DFT results

crystal; theory; interfacial energy γ [J m⁻²]
CuS on 6H-SiC(0001); r²SCAN; 1.69
β-Ga₂O₃ (010)–AuCu interface; r²SCAN; 1.85